[DFT (LDA)] ZB Al0.67Sc0.33N:Be (Be on 18.8% of cation sites, compensating V_N on 6.25% of N sites), zero external stress, random alloy modelled by one Al23Sc16Be9N45 SQS (remark: not checked against measurements): lattice constant a = 4.445 Å
[LAK + Landauer transport] Mg at the Σ3 symmetric tilt GB (coherent twin, plane (112), axis [1-10]) in bcc Mo, substitutional (Mo replaced), solute loading 1.37 atoms per nm² (remark: the same calculation in r2SCAN missed its lab check on pure metals' clean boundaries; the solute hardly binds there; the solute's site lies off the boundary plane; may not be converged): specific resistance added to the clean boundary's = 0.108 fΩ m², specific resistance = 0.784 fΩ m², mean electron reflection probability = 47.5 %, Landauer conductance per area = 0.6055 ×10¹⁵ S/m²
[optB88-vdW//rev-vdW-DF2] CHCCHCC* → CCHCC* + CH* on Ru(0001) (remark: not checked against measurements): reaction energy (each species adsorbed separately) = 0.07 eV
[HSE06 on r²SCAN geometries] amorphous InGaZnO4 with a low mass density of 5.24 g cm⁻³, In atom (bonded to 6 O; 3.74 Å from the defect) at an O vacancy holding one H (charge -1; as H on metal; the missing O was bonded to 1 In, 1 Ga and 1 Zn; nearest metals In at 1.5 Å, Ga at 1.7 Å, Zn at 1.9 Å, Zn at 3.4 Å and Zn at 3.4 Å) (remark: such values missed their lab check, which had only other elements; a learned potential made the glass; metals trap two of the electrons, and in HSE06 such forms are almost never as stable as charge +1): quadrupole coupling C_Q of ¹¹⁵In = 173 MHz
[PBEsol on rescaled r²SCAN geometries] Ti [P63/mmc], F trapped at a vacancy, vacancies in equilibrium, under 1 bar of F2, if no compound forms (remark: not checked against measurements; beyond the dilute limit, so only a formal value): log10 of the solubility in F atoms per host atom (100 °C) = 23.0, log10 of the solubility in F atoms per host atom (400 °C) = 11.2, log10 of the solubility in F atoms per host atom (800 °C) = 5.8
[ωB97X-D3(BJ)] activated complex in the gas-phase reaction between Si(OCH3)3(CH2CH2CH3) and cyclic OSiH2OSiH2OSiH2 yielding Si(OCH3)2(CH2CH2CH3)(OSiH2OSiH2OSiH2OCH3), singlet path, step 2 of 2; second reactant: a molecular model of a siloxane ring of three Si; surface modeled: silica: Si-O distance (longer bond that the reaction forms) = 1.84 Å, Si-O Mayer bond order (longer bond that the reaction forms) = 0.64
[ωB97M-V/SMD//B3LYP-D4] the aqueous cleavage of the Si-Si bond of SiF-Si at a corner of a ten-atom cage cut from silicon and capped with H, as on a (111) face (a cluster model of silicon) by water, 3 further explicit waters, in pure water, associative path (remark: this method missed its lab check; a lower path may exist): gas-phase electronic part of the Gibbs energy barrier at 25 °C = 125.7 kJ/mol, continuum solvation part of the Gibbs energy barrier at 25 °C = -64.9 kJ/mol, zero-point part of the Gibbs energy barrier at 25 °C = -2.5 kJ/mol, thermal enthalpy part of the Gibbs energy barrier at 25 °C = 1.5 kJ/mol, entropic (-TΔS) part of the Gibbs energy barrier at 25 °C = 41.7 kJ/mol
[DFT-PBEsol] Σ5 (001) twist grain boundary in CsCl-type NiAl (remark: not checked against measurements): grain boundary energy = 1.129 J/m²
[RPBE//r²SCAN+rVV10] a-SiO2 with a free-OH surface coverage of 1.4 groups/nm², etch step (*O)3SiF + HF(g) + HF(g) → (*O)2SiF2 + *OH + HF(g) (HF breaking the Si-O back bond, with a second HF as the proton's relay), central Si with r(Si–F) = 1.58 Å and r(Si–O) = 1.63, 1.63, 1.65 Å before reaction, scissile bond 1.65 Å, A_cell = 1.45 nm² (remark: r2SCAN+rVV10 missed its lab check on barriers; a lower path may exist; one patch of a glass that a learned potential made; one site of one small amorphous model; other bonds change too; the surface is metastable, as it has a lower form): transition-state energy (relative to the separated reactants) = 1.01 eV, reverse barrier (from the adsorbed products) = 2.75 eV
[r²SCAN+rVV10 on rev-vdW-DF2 geometries] bare Cu(111) surface, ordered monolayer of the thiol C18H38S (R-SH → RS* + ½ H2, R = octadecyl), coverage 3.64 molecules nm⁻², 1 per surface cell (remark: this kind of calculation missed its lab check; without the metal adatoms that real thiolates bind; such changes were mostly too negative): change in work function on coating = -1.05 eV
[r²SCAN+rVV10//rev-vdW-DF2] Cl transfer to the surface (MoCl5* → MoCl4* + Cl*) on the Si-terminated (112) slab of tetragonal MoSi2 with a preadsorbed Mo layer of 19.4 atoms nm⁻², supercell area of 1.24 nm² (remark: the same calculation in rev-vdW-DF2 missed its lab check on clean surfaces' barriers; the saddle has no imaginary mode on a rigid slab; the clean surface's value is doubtful; further bonds break past the saddle): energy of the transition state less that on the clean surface, both relative to the gas = -4.91 eV
[PBE0-D3(BJ)//ωB97X-D3(BJ)] gas-phase dissociative electron attachment e⁻ + Ru(acac)2(CO) → Ru(acac)(CO)⁻ + acac, acac: acetylacetonato (remark: not checked against measurements; a ground state's spin is unsure): thermochemical threshold energy at 0 K = 2.55 eV
[r²SCAN+rVV10//rev-vdW-DF2] loss of one Br atom from adsorbed AlBrI to the Al/Sc-terminated Al3Sc(111) surface, leaving AlI* and Br* (remark: the same calculation in rev-vdW-DF2 missed its lab check): activation barrier from the adsorbed reactant = 0.16 eV
[DFT-PBEsol] face-centered cubic gold, substitutional Fe (remark: this method missed its lab check): relaxation volume = -3.8 Å³, slope of the formation energy with tensile biaxial strain in the (111) plane = 26 meV/%, slope of the formation energy with tensile strain under uniaxial stress along [100] = 3 meV/%
[rev-vdW-DF2] gaseous W4Cl16S4, from the crystal with space group P21/c, 2 formula units per primitive cell: dipole moment = 0.00 D, lowest harmonic wavenumber = 4 cm-1, mean W-S bond length = 2.100 Å, mean W-Cl bond length = 2.485 Å
[PBE0-D3(BJ)/SMD//B3LYP-D4 with no outer waters] ligand substitution [Mn(H2O)6]²⁺ + C3H3N2⁻ ⇄ [Mn(C3H4N2)(OH)(H2O)4]⁺ + H2O in aqueous medium, ligand, in any protonation state: imidazole (remark: the same calculation in ωB97M-V/SMD missed its lab check; the method's mean absolute error on like measurements is 8.8 log units): log10 of the binding constant at 25 °C = 9.4
[TASK on r²SCAN geometries] 3.0×10²¹ cm⁻³ In-doped SiC (polytype 4H, P63mc, C-site dopant fraction 6.25%), neutral dopant in a periodic supercell, hexagonal site with 4 Si neighbors, undoped r2SCAN lattice parameters, 3m site symmetry, without SOC (remark: not checked against measurements; another form is close in energy, and other methods may prefer it): calculated mean energy of the second-lowest minority-spin impurity band in the gap (above the valence band edge) = 1.84 eV, calculated bottom of the second-lowest minority-spin impurity band in the gap (above the valence band edge) = 1.40 eV, calculated top of the second-lowest minority-spin impurity band in the gap (above the valence band edge) = 2.17 eV, filling of the second-lowest minority-spin impurity band in the gap = 100 %, share on In of the second-lowest minority-spin impurity band in the gap = 32 %, share on In's neighbors of the second-lowest minority-spin impurity band in the gap = 25 %
[r²SCAN+rVV10] fluorosilicate glass (SiOF) with 7% F (modelled as Si36F8O68), one NO molecule, at one cell's lowest site, centred 2.82 Å from the nearest atom of the undisturbed glass, closest contact O to F 2.89 Å, at rest (remark: the glass is a bond-switching model; the search can miss sites where the gas takes an electron or reacts): Bader charge of the molecule = 0.01 e, share of the free molecule's spin that stays on it = 0.97, bond length in the molecule = 1.164 Å, largest displacement of an atom of the glass = 0.10 Å, strain energy of the glass = 0.00 eV
[ωB97M-V//r²SCAN+rVV10] Cl-capped silicon (100)-(2×1) surface, one Cl on each atom of the dimers, SiCl4 adsorbed, surface cell area 1.18 nm² (remark: not checked against measurements): molecular adsorption energy (negative if bound) = -0.32 eV
[B2GP-PLYP-D3(BJ)//ωB97X-D3(BJ)] removal of one chlorine atom from an isolated RhOCl molecule to leave RhO (remark: not checked against measurements): bond dissociation energy at 0 K = 3.25 eV
[r²SCAN+rVV10] Hf0.5Zr0.5O2:Ca (Pca2₁, 3.12% cation-site substitution, 1.56% of O sites vacant for charge balance), biaxially strained (-1%) (111) film, single Zr16Hf15CaO63 SQS, coherent polarization reversal by exchange of the polar and nonpolar spacer layers (remark: this method missed its lab check; real films switch at far lower fields): intrinsic coercive field from the path's steepest slope (forward) = 10.2 MV/cm, intrinsic coercive field from the path's steepest slope (backward) = 9.0 MV/cm
[DFT-PBEsol] tetragonal (P42/nmc) Hf0.5Zr0.5O2 with Nd on 12.5% of the cation sites and compensating vacancies on 3.12% of the O sites, stress-free, one quasi-random Hf14Zr14Nd4O62 cell (remark: the same calculation in r2SCAN+rVV10 missed its lab check): energy relative to the polar Pca21 phase = -19.4 meV per formula unit
[HISS] missing O atom with S added, near the boundary of amorphous HfO2 on amorphous InGaZn4O7, 0.2 Å into the a-HfO2 from interface 1 (remark: one site in one model; shallow levels aren't counted; includes a wider rearrangement of the stack): stable charge with the Fermi level at the VBM of amorphous InGaZn4O7 = 4 e, stable charge with the Fermi level at the CBM of amorphous InGaZn4O7 = 0.00 e
[r²SCAN-D4/SMD//B3LYP-D4] aqueous cleavage of the Si-Cl bond of Si(OSiH3)(OH)2-Cl (a cluster model of SiO2 with leftover Cl) by HF, 3 extra explicit H2O, [etchant] = 1 M, direct, adduct-free alternative to the lowest pathway found (remark: this method missed its lab check): Gibbs energy barrier at 25 °C (largest rise from the reactants or any minimum reached first) = 42.4 kJ/mol
[DFT-PBEsol] Pca21-phase ZrO2 with calcium on 3.12% of its cation sites, 1.56% of its O sites vacant to compensate and a further 1.56% vacant without compensation, unstressed, one Zr31CaO62 SQS, uniform polarization inversion, polar → tetragonal → reversed polar (remark: not checked against measurements): switching barrier = 37.2 meV per formula unit, energy of the reversed state relative to the start, with the dopants left in place = 19.9 meV per formula unit, spontaneous polarization (half the charge switched along c) = 49.5 μC/cm²
[unimolecular rate theory on CCSD(T)//PBE0-D3(BJ)] gaseous SiH3OCH(CH3)2, 10 Pa in 100 Pa of N2 (remark: the same calculation in ωB97M-V missed its lab check on main-group rates): log10 of the total one-step unimolecular decomposition rate in s⁻¹ (100 °C) = -22.6, log10 of the total one-step unimolecular decomposition rate in s⁻¹ (200 °C) = -14.9, log10 of the total one-step unimolecular decomposition rate in s⁻¹ (300 °C) = -9.9, log10 of the total one-step unimolecular decomposition rate in s⁻¹ (400 °C) = -6.4, temperature at which the total one-step unimolecular decomposition rate reaches 0.01 s⁻¹ = 580 °C
[ωB97M-V//ωB97X-D3(BJ)] removal of one oxygen atom from an isolated PdOBr molecule to leave PdBr (remark: not checked against measurements; unsure, as CCSD(T) disagrees): bond dissociation energy at 0 K = 2.14 eV
[r²SCAN+rVV10] free-standing Hf0.5Zr0.5O2 slab (parent phase: polar orthorhombic Pca21, orientation: (001), cation layers: 6), polar axis c, Hf and Zr in alternate planes, at +3% biaxial strain, with 1 × (OH⁻ added on the positive face and H⁺ added on the negative face) per 28 Å² cell (remark: not checked against measurements; sensitive to the arrangement of H): vacuum level at the polarization's positive face minus that at its negative face = 0.69 eV
[DFT-r2SCAN] platinum monogermanide (PtGe) [No. 62], slip by [010] on (101), glide-plane interlayer distance 1.60 Å, b the shortest and c the longest cell axis (remark: not checked against measurements): unstable stacking fault energy (relaxed only along the normal) = 657 mJ/m², fraction of the slip at the energy's maximum (relaxed only along the normal) = 0.5, greatest restoring stress (relaxed only along the normal) = 6.60 GPa
[ωB97X-D3(BJ)] gaseous SnMe2I2, name: diiododimethyltin: Sn-C distance (center to ligand) = 2.119 Å, Sn-I distance (center to ligand) = 2.643 Å, C-Sn-C angle = 117 degrees, C-Sn-I angle = 108 degrees, I-Sn-I angle = 108 degrees
[r²SCAN+rVV10 with PBEsol's Born charges and ε∞] anatase TiO2 supercell of 8 formula units with 2 Ti replaced by Al and 1 O vacancy, lowest-energy arrangement identified, zero stress, space group P-1, ideal anatase setting with a ≤ b, monodomain, clamped (constant-strain) response at 0 K (remark: this method missed its lab check; the anatase cell is partly reconstructed; a lower form of the anatase cell exists): lowest principal static permittivity = 14.2, middle principal static permittivity = 18.6, highest principal static permittivity = 22.5
[r²SCAN+rVV10] O2 adsorbed on hydroxylated wurtzite ZnO(10-10), with 3.0 terminal OH, 3.0 bridging OH and 3.0 H2O per nm², molecular adsorption, coverage 0.75 nm⁻²: net Bader charge on the adsorbate = -0.02 e, vacuum level shift on adsorption = -0.02 eV, magnitude of the adsorbate's Hirshfeld spin moment = 1.97 μB